DFT results

formula, case, functional, remark, initial-state O 1s binding-energy shift (relative to its element's mean in the defect-free film) [eV], initial-state O 1s binding-energy shift (relative to the same atom without the defect) [eV]
amorphous InGaZnO₄ generated with a cooling rate of 3 K/ps, "O atom (bonded to 2 In and 2 Zn; 2.83 Å from the defect) at an O vacancy holding two H (charge +2; as one H on metal and a hydroxyl; the missing O was bonded to 2 In and 1 Zn; nearest metals In at 2.1 Å, Zn at 2.1 Å, In at 2.2 Å, Ga at 2.9 Å and Zn at 3.4 Å)", DFT (r2SCAN), "not checked against measurements; a learned potential made the glass; without the cell's charged background, about 0.2 eV higher per unit of positive charge; with the core hole its sign may differ", 0.36, 0.01